First-principles data

| compound | symmetry | system | functional | remark | result |
|---|---|---|---|---|---|
| beta-Si3N4 | P63/m | Al on Si's site next to a vacancy of N, charge +1, spin 1/2, on the N site with 3 Si at a mean 1.73 Å, about Cs symmetry, nucleus: N with 3 Si at 1.69 to 1.76 Å, 1.69 Å from the atom with the most spin, mean of 2 alike, the higher in isotropic coupling's size of 2 such | PBEsol on HSE06 geometries | this charge is never the stable one | isotropic hyperfine parameter A_iso of ¹⁴N 4.91 MHz; axial part b of the ¹⁴N hyperfine interaction (A∥ = a_iso + 2b) 1.61 MHz; quadrupolar coupling constant C_Q for nitrogen-14 -2.08 MHz; atomic spin population (Voronoi partitioning) 0.031 electrons |
| monoclinic InGaZnO4 | #10 | nearest-neighbor Al_{Ga}–Si_{Ga} pair, Ga and Zn ordered in rows, charge +1, C1 but nearly Cs symmetry, local vibrational mode: the 2nd highest of 6 | r2SCAN | its lab check passed, but had no case like this | harmonic wavenumber 853 cm⁻¹; harmonic frequency with the defect's ²⁸Si replaced by ³⁰Si 841 cm⁻¹ |
| hydroxylated m-HfO2(-111) with terminal and bridging OH coverages of 2.3 and 2.3 nm⁻² | - | C atom (bonded to H and 2 C; one of 4 alike) of intact adsorbed benzotriazole, coverage 0.76 per nm² | PBEsol ΔSCF on r2SCAN+rVV10 geometries | its lab check passed, but had no case like this | C 1s XPS peak position on a binding-energy scale zeroed at the adsorbate-free surface's vacuum level and calibrated with one measured line 290.41 eV |
| cubic Sc2O3 | Ia-3 | vacancy of O, charge +2, atom: O with 4 Sc at 2.00 to 2.34 Å, 2.7 Å from the defect | r2SCAN | - | O Bader charge q (ground state) -1.40 e; Δq_Bader(O) relative to the pristine bulk -0.02 e |